First-principles data

compound & case & functional & remark & calculated mean position of the majority-spin Ge s level in the band gap with respect to the valence band top [eV] & calculated onset of the majority-spin Ge s-derived gap state above the VBM [eV] & calculated upper band edge of the in-gap Ge s level (majority spin) above the VB edge [eV] & occupancy of the majority-spin in-gap Ge s level [%] & fraction of the majority-spin Ge s in-gap state localized on Ge [%] \\
\hline
F-43m AlAs containing 6.8×10²⁰ cm⁻³ of Ge_Al defects (3.12% of Al sites) & periodic charge-neutral doping, pristine r2SCAN lattice constants, SOC not included & LAK on r2SCAN geometries & not checked against measurements & 1.85 & 1.61 & 1.94 & 98 & 30 \\